Calculated properties

cupric iodide (P42/nmc) by rVV10 -> single-crystal elastic constant C33 24.82 GPa, single-crystal elastic constant C44 9.70 GPa, isotropic Poisson ratio (VRH) 0.361
ScAl3O6 (R3) by DFT-r2SCAN -> single-crystal elastic constant C33 380.8 GPa, single-crystal elastic constant C44 122.6 GPa, isotropic Poisson ratio (VRH) 0.265, polycrystalline longitudinal sound velocity 9.980 km s⁻¹, polycrystalline shear wave velocity 5.647 km s⁻¹, Debye temperature from elastic constants 892.0 K